First-principles data

crystal & symmetry & case & method & remark & CBM depth below vacuum [eV] & experiment \\
\hline
AlB₂N₃ & - & O_N in a sheet, 16.7% O-doped & DFT-PBEsol & doubtful & 2.94 & - \\
Sn2Ge3S2Se3 & Cm & (010) surface, 4.0 Å film & hybrid DFT (HSE06) & - & 3.60 & - \\
KAlTi₂O₆ & C2/c & (010) slab, slab thickness = 11.4 Å & DFT-PBEsol & - & 2.88 & - \\
SrZnOTe & Cmc2₁ & (100) slab, slab thickness = 8.5 Å & r2SCAN+rVV10 & - & 2.48 & - \\
RbZnP & P-6m2 & (11-20) slab, slab thickness = 6.1 Å & r2SCAN+D3(BJ) & - & 2.29 & - \\
In₂PAs & Pmn2₁ & (110) slab, slab thickness = 8.2 Å & rev-vdW-DF2 & - & 4.22 & - \\
MgHg₃Te₄ & R3m & (11-20) slab, slab thickness = 11.5 Å & DFT-PBEsol & - & 4.33 & - \\
MgCdSSe & Pmn2₁ & (100) slab, slab thickness = 6.2 Å & r2SCAN+rVV10 & - & 3.47 & - \\
Al₅NP₃As & Imm2 & (010) slab, slab thickness = 3.8 Å & hybrid DFT (HSE06) & - & 3.70 & - \\
LiCdBO₃ & P-1 & (110) slab, slab thickness = 8.8 Å & hybrid DFT (HSE06) & - & 2.32 & - \\
SrTiN₂ & P4/nmm & (100) slab, slab thickness = 17.3 Å & DFT-PBEsol & - & 2.47 & - \\
In3PAs2 & I-4m2 & (100) surface, 8.5 Å film & hybrid DFT (HSE06) & - & 3.76 & - \\
Na₂LiPSe₄ & I-4 & (100) slab, slab thickness = 10.7 Å & HISS & - & 3.48 & - \\
alpha-Ga2O3 & R-3c & (11-20) surface, 10.0 Å film & OFR2 & - & 5.32 & Ga2O3 (C2/m): electron affinity = 4 eV (approximate) \\
PtTe & - & (101) film, ca. 14 Å thick, outermost tellurium exchanged for selenium & hybrid DFT (HSE06) & - & 4.78 & - \\
HfAsP & P4/nmm & (100) slab, slab thickness = 3.6 Å & r2SCAN+SOC & - & 4.63 & - \\
GeSc₂Te₄ & I-4m2 & (100) slab, slab thickness = 5.8 Å & hybrid DFT (HSE06) & - & 3.90 & - \\
SnGe₅ & Cmc2₁ & (110) slab, d_slab = 12.3 Å, hydrogen termination & DFT (r2SCAN) & - & 3.46 & - \\
SnTeS₄ & C2/m & sheet, thickness of 3 layers & DFT (LDA) & - & 5.35 & - \\
InAl₅As₆ & C2 & (100) slab, slab thickness = 18.3 Å & hybrid DFT (HSE06) & - & 4.09 & - \\
ScSbSe₂Te & - & sheet & DFT (LDA) & doubtful & 4.20 & - \\
SrSbS₂I & P2₁/m & (110) slab, slab thickness = 4.2 Å & SOGGA & - & 3.62 & - \\
PbSnSTe & Cm & (010) slab, slab thickness = 4.3 Å & hybrid DFT (HSE06) & - & 3.23 & - \\
Ba₂BiNbO₆ & C2/m & (010) slab, slab thickness = 9.0 Å & DFT (r2SCAN) & - & 3.39 & - \\